Compound, Space group, Theory, Density of states within about 0.2 eV of the Fermi energy [states/eV per atom], G_H [GPa], Isotropic Young's modulus in the Voigt–Reuss–Hill (VRH) scheme [GPa], Second-order elastic constant C11 [GPa], Second-order elastic constant C12 [GPa], Second-order elastic constant C13 [GPa]
SnGe3C2, P3m1, DFT-PBEsol, 0.165, 56.25, 142.0, 168.7, 58.75, 53.67